First-principles data

amorphous In-Ga-Zn oxide (In:Ga:Zn = 5:1:6), O atom (bonded to 1 In, 1 Ga and 1 Zn; to 1 In, 1 Ga and 2 Zn without the defect; 3.62 Å from the defect) at interstitial H (charge +1; as a hydroxyl; nearest metals Zn at 2.4 Å, Zn at 2.4 Å, In at 2.6 Å, Ga at 2.7 Å and In at 2.9 Å); HSE06 on r2SCAN geometries (remark: such values missed their lab check; a learned potential made the glass; the sign means little, as η is near 1); ¹⁷O quadrupolar coupling constant C_Q: 3.60 MHz
glassy Ga₂O₃, O atom (bonded to 3 Ga at 1.80 to 1.94 Å), quenched sample no. 7, free of defects; HSE06 on r2SCAN geometries (remark: such values missed their lab check; a learned potential made the glass; the sign means little, as η is near 1); ¹⁷O quadrupolar coupling constant C_Q: -5.25 MHz